DFT results

Crystal & Symmetry & System & Method & Remark & Result \\
\hline
bare Ru(0001) & - & reaction HfCl4 → HfCl3* + Cl* at a full inhibitor layer of hexafluoroacetylacetone (enol) (bound by Hhfac → C5HO2F6* + ½ H2; 2.5 per nm²), 1.57 nm² cell, gas at 10 Pa & transition-state theory on r2SCAN+rVV10 & not checked against measurements; from a constrained structure, not a true saddle; the inhibitors move aside, over an unknown barrier; the product can fall back, so it assumes a further step that takes 1 s; the top may be a constrained point on the way into the layer; with estimated vibrations & lg(r$_{net}$ / s⁻¹) per site, competing pathways excluded, T = 150 °C -5.1; lg(r$_{net}$ / s⁻¹) per site, competing pathways excluded, T = 250 °C -6.6; lg(r$_{net}$ / s⁻¹) per site, competing pathways excluded, T = 350 °C -7.6 \\
gaseous ZrCl2Br2⁻ & - & doublet, anion of: dibromodichlorozirconium & ωB97X-D3(BJ) & - & r(Zr-Cl) (center to ligand) 2.413 Å; r(Zr-Br) (center to ligand) 2.570 Å; bromine–zirconium–bromine angle 125 °; Br–Zr–Cl interatomic angle 102 °; chlorine–zirconium–chlorine angle 128 ° \\
CHCHCHC* → CHCHC* + CH* on the Si-terminated ZrSi$_2$(021) surface (c < a < b) & - & - & optB88-vdW//rev-vdW-DF2 & not checked against measurements & ΔE$_r$ (each adsorbed species calculated separately) -0.67 eV \\
clean Cu(111) surface & - & reaction C2H5S* + H2O → EtSH + OH* at a full inhibitor layer of ethanethiol (bound by EtSH → C2H5S* + ½ H2; 6.1 per nm²), surface cell area 1.48 nm² & r2SCAN+rVV10 & - & Bader net atomic charge of the reacting S at the saddle point -0.28 e; Bader net atomic charge of the reacting O at the saddle point -1.18 e; Bader net atomic charge of the reacting H at the saddle point 0.31 e \\
amorphous In-Zn oxide (In:Zn = 5:1) & - & O atom (bonded to 2 In and 2 Zn; 3.01 Å from the defect) at an O vacancy holding two H (charge 0; as two H on metals; the missing O was bonded to 4 In and 1 Zn; nearest metals Zn at 1.7 Å, In at 2.4 Å, In at 2.6 Å, In at 2.7 Å and In at 2.7 Å) & HSE06 on r2SCAN geometries & such values missed their lab check; a learned potential made the glass & oxygen-17 quadrupolar coupling C_Q -2.10 MHz \\
α-Al2O3 & R-3c & C on O's site next to interstitial H, charge 0, spin 1/2, about C1 symmetry, nucleus: C with 1 H at 1.09 Å and 4 Al at 1.96 to 2.08 Å, part of the defect and with the most spin & DD-PBE0 on HSE06 geometries & - & isotropic ¹³C hyperfine coupling constant 51.3 MHz; anisotropic ¹³C HFC A$_{aniso}$ (A∥ = A$_{iso}$ + 2A_aniso) 67.9 MHz; net unpaired spin inside the atomic Voronoi polyhedron 0.664 electrons \\
monoclinic HfO2 & P21/c & vacancy of Hf, net spin 1 μB at charge -1 and 0 μB at charge -2, in a metastable form at charge -1 & DD-r2SCAN & one charge is never the lowest (negative U); such values missed their lab check & spectral width of the emission at T = 0 K (e⁻ capture, initial q = -1) 0.54 eV \\
free pair of neutral cadmium and hafnium atoms & - & lowest-lying state found, central collision (b = 0), energy in the centre-of-mass frame & scalar-relativistic Hartree-Fock & not checked against measurements; lacks spin-orbit coupling, which matters here & r$_{min}$ at 1 eV 2.640 Å; r$_{min}$ at 3 eV 2.247 Å; r$_{min}$ at 10 eV 1.858 Å; r$_{min}$ at 30 eV 1.532 Å; r$_{min}$ at 100 eV 1.218 Å \\
polar orthorhombic (Pca2_1) ZrO$_2$, Al on 6.25% of cation sites, Ga on 6.25% of cation sites, compensating O vacancies on 3.12% of O sites & - & no applied stress, one SQS realization with cell contents Zr$_{28}$Al$_2$Ga$_2$O$_{62}$ & HSE06 & not checked against measurements; the polar phase is strongly distorted & mean optical dielectric constant 4.48 \\
clean Co(0001) surface & - & N atom (bonded to 2 C and Si, and to Co of the surface; one of 2 alike) of intact adsorbed SiMe2(NMe2)2, areal coverage of 1.19 per square nanometer & r2SCAN+rVV10 & - & internuclear distance of the nitrogen-carbon bond 1.48 Å; internuclear distance of the nitrogen-silicon bond 1.79 Å; adsorbate–substrate bond distance d(N–Co) 2.26 Å; height h above the top non-H atom of the adsorbate-free slab 2.5 Å \\
amorphous SiO$_2$ with 4.1 OH per 100 Å² of surface & - & MoOCl4 adsorbed, surface cell area 1.45 nm² & ωB97M-V//r2SCAN+rVV10 & not checked against measurements; one patch of a glass that a learned potential made; the slab has a lower form & molecular ΔE$_{ads}$ (negative for binding) -0.99 eV \\
one Cr atom on a freestanding ML h-BN membrane with a tetra-vacancy (N site and its three nearest-neighbour sites empty) & - & adsorbed state, relaxed & r2SCAN+rVV10 & this method missed its lab check & out-of-plane distance from the center plane of the sheet 0.01 Å \\
tetragonal tantalum silicide (Ta$_2$Si) & I4/mcm, No. 140 & native Ta interstitial, interstitial void site, not a split interstitial, lowest-energy configuration found & RPBE + dilute-defect thermodynamics & not checked against measurements & effective formation energy at 300 °C in the stoichiometric crystal 7.75 eV; apparent defect formation energy at 300 °C, 0.2 at.% excess Si 8.56 eV; apparent defect formation energy at 300 °C, 0.2 at.% excess Ta 6.64 eV \\
the reaction SiH4* + Cl* → SiH3* + HCl* on Mo(110) & - & - & optB88-vdW//rev-vdW-DF2 & not checked against measurements & ΔE$_r$ (each adsorbed species calculated separately) 2.10 eV \\
low-density a-InGaZnO$_4$ (ρ = 5.53 g/cm³) & - & O atom (bonded to 1 In, 1 Ga and 2 Zn; 2.73 Å from the defect) at interstitial H (charge -1; as H on metal; nearest metals In at 2.0 Å, In at 2.0 Å, Zn at 2.4 Å, Zn at 2.9 Å and In at 3.1 Å) & HSE06 on r2SCAN geometries & such values missed their lab check; a learned potential made the glass; usually not the lowest form at this charge & oxygen-17 quadrupolar coupling C_Q -2.76 MHz \\
AlH3Cl adsorbed on Rh(111) & - & - & rev-vdW-DF2 & - & q$_{Bader}$(ads) 0.72 e; adsorption-induced work function shift Δφ for a surface area of 1.01 nm² per adsorbate 0.27 eV; highest unscaled harmonic adsorbate frequency ω$_{max}$ 1849 cm^-1 \\
free pair of neutral neon and tungsten atoms & - & lowest-lying state found, unrestricted orbitals & scalar-relativistic LDA & unlike r2SCAN's & net number of unpaired spins at a separation of 2 Å 4 \\
Si at the coincidence interface of Ir(111) with Si-terminated 3C-SiC(111) & - & one impurity atom per 0.77 nm², near-coincidence match of 4:3 surface cells, in-plane rotation 30°, misfit accommodated by straining SiC 1.9% and 1.9% & RPBE & the same calculation in r2SCAN missed its lab check; an idealized interface, with no sites tried inside the SiC; the conductor would break within itself first & Rice-Wang embrittlement energy per solute atom, signed negative for embrittlers and positive for cohesion enhancers, solute ending up on the Ir fracture surface -0.29 eV \\
SiGe (space group F-43m) doped with 2.2×10²⁰ cm⁻³ P occupying 0.926% of the Si sublattice & - & atomically ordered alloy, neutral dopants on a regular lattice, r2SCAN cell of the dopant-free crystal & r2SCAN & the same calculation in HSE06 missed its lab check & relative shift in the optical (conductivity) effective mass caused by the spin–orbit interaction (undoped host, rigid-band model, matched electron concentration) -1 % \\
the gas-phase dissociative electron attachment e⁻ + CoBr2 → CoBr + Br⁻ & - & - & CCSD(T)//ωB97X-D3(BJ) & not checked against measurements & thermodynamic threshold (T = 0 K) 0.44 eV \\
La-doped monoclinic HfO$_2$ (P21/c) with 6.25% of cation sites doped, charge-compensating O vacancies on 1.56% of O sites and uncompensated O vacancies on a further 1.56% & - & no applied stress, one SQS realization with cell contents Hf$_{30}$La$_2$O$_{62}$ & r2SCAN & not checked against measurements & shortest axis of the pseudocubic unit cell 5.127 Å; middle pseudocubic lattice parameter 5.216 Å; longest cell edge in the pseudocubic setting 5.305 Å \\
Si$_{0.5}$Ge$_{0.5}$(001) 2×1, H-covered, strained to Si, −2.0% & - & reaction BH3(g) + H* → BH2* + H2(g) (exchange with a surface group; the two bonds swap partners) at a surface Si atom, 2.36 nm² supercell & RPBE//r2SCAN+rVV10 & not checked against measurements; one random arrangement of the alloy; other bonds change too & E(separated products) − E(separated reactants) 0.08 eV; reaction energy to the adsorbed product state, referenced to the separated reactants, before desorption 0.18 eV; desorption energy of the volatile product -0.10 eV \\
4H-SiC & P63mc & As on Si's site next to a vacancy of C, on the hexagonal site of Si and the quasi-cubic site of C, net spin 0 μB at charge +3 and 1 μB at charge +2 & HISS & the pair isn't bound at some charges; such values missed their lab check & vertical PL energy, conduction band electron captured by the defect at q = +3 2.01 eV; vertical photoionisation energy for electron release from charge state +2 3.16 eV; E$_{em}$^vert (h⁺ capture, initial q = +2) 0.52 eV; vertical photoionization energy for hole emission from charge state +3 1.67 eV \\
indium gallium oxide (amorphous, 1 In per 2 Ga) & - & Ga atom (neighbours O at 1.81, 1.84, 1.87 and 1.87 Å; nearest metal Ga at 3.10 Å; 3.6 Å from the defect) at an O vacancy (charge +2; the missing O was bonded to 1 In and 2 Ga; nearest metals Ga at 1.8 Å, Ga at 2.2 Å, In at 2.7 Å, Ga at 3.5 Å and Ga at 3.5 Å) & r2SCAN & not checked against measurements; a learned potential made the glass; includes a lasting rearrangement of the glass; without the cell's charged background, about 0.2 eV higher per unit of positive charge; with the core hole its sign may differ & initial-state contribution to the Ga 1s binding energy shift from the average over Ga atoms in the defect-free film -0.41 eV; initial-state contribution to the Ga 1s binding energy shift, referenced to the same atom with no defect present -0.50 eV \\
1T-HfS$_2$ & - & Li at an interstitial site & HSE06 + a hydrogenic model with r2SCAN's band mass & a lower state may be missing; this method missed its lab check & (0/+) defect level above the top of the valence band 1.81 eV; (0/+) defect level below the bottom of the conduction band 0.02 eV \\
reaction of NH$_3$ with Si(OH)(OSiH$_3$)$_3$ in water to give Si(OH)(NH$_2$)(OSiH$_3$)$_2$ and SiH$_3$(OH) & - & 1 M in pure H2O, no dissociation, no explicit solvent waters & ωB97M-V/C-PCM//B3LYP-D4 & checked against only a few measurements & ΔG of reaction (25 °C) 55.4 kJ mol⁻¹ \\
amorphous multicomponent oxide with In, Ga and Zn cations in a mole ratio of 1:4:1 & - & O atom (bonded to 2 In and 2 Ga; 3.65 Å from the defect) at interstitial H (charge +1; as a hydroxyl; nearest metals In at 2.5 Å, In at 2.7 Å, Ga at 3.0 Å, In at 3.2 Å and In at 3.3 Å) & HSE06 on r2SCAN geometries & such values missed their lab check; a learned potential made the glass & oxygen-17 quadrupolar coupling C_Q -2.38 MHz \\
zinc-blende GaP & F$\bar{4}$3m, No. 216 & substitutional C impurity at the P site, 1E20 defects/cc, defect charge -1, free-carrier scattering off & PBEsol (partly with r2SCAN force constants) + T-matrix and Boltzmann transport & the same calculation in r2SCAN missed its lab check on dopants that give free carriers; the defect's scattering is probably a little low & average rate of phonon scattering by defects at 0.5 THz 0.0021 ns⁻¹; average rate of phonon scattering by defects at 1 THz 0.047 ns⁻¹; average rate of phonon scattering by defects at 1.5 THz 0.36 ns⁻¹; average rate of phonon scattering by defects at 2 THz 2.5 ns⁻¹; average rate of phonon scattering by defects at 3 THz 42 ns⁻¹ \\
gas-phase abstraction reaction of AlF$_3$ with SiH$_3$ to give AlF$_2$ and SiH$_3$F & - & - & ωB97M-V//ωB97X-D3(BJ) & this method missed its lab check on activation energies; the saddle lies below the separated products & enthalpy of activation at 298 K (doublet pathway, from separated reactants) 12.9 kJ mol⁻¹ \\
Si(OEt)4 adsorbed on bare C54-TiSi2(001) & - & 0.64 intact molecules per nm² & r2SCAN+rVV10 & the thin slab distorts; the surface is metastable, as it has a lower form & substrate deformation energy E$_{def}$,sub 0.41 eV; adsorbate strain energy (distortion/interaction analysis) 4.50 eV; interaction energy (E$_{int}$) of the distorted fragments, adsorbate and surface -6.85 eV; ΔE$_c$,nl on adsorption (nonlocal dispersion term) -0.86 eV \\
otherwise H-covered Si(001)-2×1 & - & reaction Cl* + H* → HCl(g) (recombinative desorption; both atoms leave one Si atom) with both atoms from the first of two neighbouring top atoms that aren't dimerised (SiH-Cl and GeH-H), 2.36 nm² cell & RPBE//r2SCAN+rVV10 & not checked against measurements & reaction energy to the separated products 1.70 eV; energy change of reaction up to the adsorbed products 1.59 eV; desorption energy of the volatile product 0.12 eV \\
freestanding HfO$_2$ membrane with (001) faces and 6 cation layers, derived from the polar oIII polymorph (Pca2_1) & - & polar axis c, 1×2 cell, with 2 × (OH⁻ added on the positive face and H⁺ added on the negative face), doped with 1 Nb for Hf and 1 N for O per 52 Å² cell, dopants in the outermost cation layer at the polarization's positive face & r2SCAN+rVV10 & not checked against measurements; includes a lasting rearrangement of the host & average ECN of Nb 5.5; mean niobium bond length ⟨d⟩ 1.986 Å; average q$_{Bader}$(Nb) 2.79 e; mean number of cations bound to NH2 2; mean bond length of NH2 2.24 Å; mean Bader charge of NH2 -0.55 e \\